Computed values

| compound | symmetry | case | theory | remark | result | expt. |
|---|---|---|---|---|---|---|
| lithium gold phosphide (LiAuP2) | C2/m | - | PBEsol | doubtful: the gap is so narrow that the bands may be crossed or inverted | computed smallest direct gap 1.187 eV | - |
| Na2HfBr2I4 | C2/m | - | HSE06 | - | computed smallest direct gap 3.316 eV | - |
| ScGaCO | R-3m | same cell size and shape as ScAlCO | LDA | - | computed smallest direct gap 1.402 eV | - |
| cubic Ca2Si | - | +3% [001] uniaxial strain | M05 | - | computed smallest direct gap 1.675 eV | unstrained Ca2Si (Pnma): band gap 0.9 eV (298 K) |
| indium gallium aluminum nitride (InGaAl2N4) | Amm2 | biaxial ε∥ = -1.5%, (001) plane | r²SCANh | - | computed smallest direct gap 2.849 eV | - |
| RbNaLi2S2 | P4mm | - | TASK | - | computed smallest direct gap 5.208 eV | - |
| 2H delafossite YCuO2 | - | +1.6% [0001] uniaxial strain | MS-B86bl | - | computed smallest direct gap 2.908 eV | - |
| Sr3Ga3Ge2SbO14 | P321 | biaxial ε∥ = +3%, (0001) plane | DD-RSH-CAM | - | computed smallest direct gap 7.047 eV | - |
| lithium cadmium tin sulfide (Li2CdSnS4) | I-42m | - | HISS | - | computed smallest direct gap 3.601 eV; hole effective mass mh* harmonically averaged over directions 0.598 mₑ | Li2CdSnS4 (Pmn21): optical gap 3.26 eV (diffuse-reflectance spectroscopy) |
| Cd2InPN4 | Pmn2_1 | - | r2SCAN | - | computed smallest direct gap 0.572 eV | - |
| Li2PbGeS3Se | Cm | -1% biaxial strain in the (010) plane | PBEsol | - | computed smallest direct gap 2.060 eV | - |
| Pb5Se4Te | C2/m | [001] axis strained by +1.5%, remaining dimensions unchanged | HISS | - | computed smallest direct gap 1.017 eV; strain energy 1.570 meV/atom; uniaxial tensile stress (negative in compression) 1.111 GPa | - |
| cesium potassium hafnium fluoride (CsKHfF6) | P312 | - | r2SCAN | - | computed smallest direct gap 7.606 eV | - |
| Rb2YSbTe4 | P2/m | - | DSH | - | computed smallest direct gap 2.011 eV | - |
| B3GaN4 | P3m1 | - | HSE06 | - | computed smallest direct gap 4.626 eV | - |
| MgGeAs2 | Pna2_1 | - | HSE06 | - | computed smallest direct gap 1.623 eV | - |